1. an O vacancy with added N near the interface of monoclinic HfO2(001) on amorphous SiO2, 0.6 Å into the amorphous SiO2 from interface 1: HSE06 hybrid DFT (remark: one site in one model; the defect moves or rebonds away from this site; includes a wider rearrangement of the stack; this method missed its lab check) defect level (+1/-1) measured from the valence band edge of monoclinic HfO2 2.80 eV